Computed values

1. Hf8C4N3 [C2/m], (010) surface: DFT-r2SCAN surface energy γ 1.87 J/m2
2. tetragonal magnesium manganese telluride Mg3MnTe4 [P-4m2, no. 115]: r2SCAN+rVV10 maximum local magnetic moment 4.37 μB, saturation magnetic polarisation Js 0.00 T, energy of the lowest non-ferromagnetic order relative to the ferromagnetic state -53 meV per magnetic atom
3. (110) orthorhombic silver cadmium aluminum oxide AgCd2AlO4 surface [Pmn21, no. 31]: DFT-r2SCAN surface energy γ 0.76 J/m2
4. rhombohedral calcium hafnium oxide Ca2Hf7O16 [R-3, no. 148], neutral O vacancy (V_O), in the oxygen-rich limit: DFT-r2SCAN energy of formation 6.20 eV
5. Zn2Ti3O8 [P4332], V on Ti's site: the study of a defect (r2SCAN, along one configuration coordinate) FWHM of the defect emission band at 300 K 0.59 eV, Huang–Rhys parameter S of the defect center 10.0
6. (001) tetragonal ZrGeSb surface [P4/nmm, no. 129]: DFT-r2SCAN (remark: on (001), O next to Zr, H to Sb) r2SCAN E_act for H2O_ads dissociation 1.09 eV, r2SCAN E_act for surface dissociation of H2O (gas-phase initial state) 0.85 eV, r2SCAN dissociative adsorption energy of H2O (adjacent fragments) 0.28 eV, r²SCAN transition state energy for dissociative chemisorption of H2O 0.85 eV
7. orthorhombic Cs2SnBi2 intermetallic [Ibam, no. 72]: r2SCAN+rVV10 formation energy -0.44 eV/atom
8. orthorhombic Hf3Co2Zn3 intermetallic [Cmcm, no. 63]: DFT-r2SCAN V/N 16.1 Å^3/atom
9. orthorhombic Mo3Y2O12 [Pbcn, no. 60], P atom occupying a Mo lattice site (P_Mo): the study of a defect (r2SCAN, against HSE06's band edges) defect formation energy E_f (EF at midgap, most favorable chemical potentials) 1.80 eV
10. orthorhombic scandium cobalt silicide ScCoSi [Pnma, no. 62]: DFT-r2SCAN G 89 GPa, elastic modulus 217 GPa
11. orthorhombic Zr2Zn3Al intermetallic [Pmm2, no. 25], (102) slab: DFT-r2SCAN surface energy γ 1.63 J/m2
12. trigonal ordered Mg0.8Cd0.2Se [P3m1, no. 156]: DFT-HSE06 computed direct band gap 2.62 eV
13. (100) antiperovskite ZnMn3N surface [Pm-3m, no. 221]: DFT-r2SCAN (remark: on the MnZn side of (100), next to Mn and Zn) r2SCAN dissociative adsorption energy of H2 (adjacent fragments) -0.07 eV
14. VCuAl2 [P4/mmm], (111) surface: r2SCAN+rVV10 WF 4.64 eV
15. YAg3Te3 [R-3]: r2SCAN+rVV10 ρ_calc 6.97 g cm⁻³, energy above the lowest-energy combination of other phases 11 meV/atom, cohesive energy of the solid 3.69 eV/atom
16. orthorhombic tin iridium selenide SnIrSe [Pbca, no. 61]: derived from HSE06, and from the study of doping limits (r2SCAN, against HSE06's band edges) doping-limit window width 1.63 eV
17. hexagonal yttrium aluminum carbide YAl3C3 [P63/mmc, no. 194]: r2SCAN+rVV10 formation energy -0.45 eV/atom
18. monoclinic Pd2BiSbS2 [P21, no. 4]: HSE06 with spin-orbit coupling computed E_gap 0.00 eV
19. uzonite (As4S5): DD-r2SCANH with spin-orbit coupling computed E_gap 2.93 eV
20. orthorhombic In32CuAs7P24 [Cmm2, no. 35]: r2SCAN+rVV10 total magnetic moment per atom 0.00 Bohr magnetons per atom
21. tetragonal thallium copper sulfide TlCu6S4 [I4/mmm, no. 139]: DFT-r2SCAN ρ_calc 6.46 g cm⁻³, energy above the lowest-energy combination of other phases 23 meV/atom, cohesive energy of the solid 3.65 eV/atom, electronic density of states at the Fermi level N(EF) 0.40 per eV per atom
22. monoclinic PtNa2H2F8 [C2/m, no. 12]: DFT-HSE06 computed direct band gap 4.77 eV, computed electronic band gap Eg with SOC included 4.58 eV
23. (100) cubic calcium tin fluoride CaSnF6 surface [Fm-3m, no. 225]: band alignment in G0W0 (on r2SCAN's bands) ionization energy (G0W0) 13.47 eV, EA (G0W0, most stable surface) 2.43 eV
24. (103) tetragonal strontium copper arsenide SrCu2As2 surface [I4/mmm, no. 139]: DFT-r2SCAN surface energy γ 0.40 J/m2